SrAgI3Br3 (P1); PET-OMAD-S (machine-learned potential) (remark: doubtful: the cell and its end members may not have kept one structure); energy relative to the composition-weighted average of SrAgBr6 and SrAgI6 in their P-1 forms: -6.026 meV/atom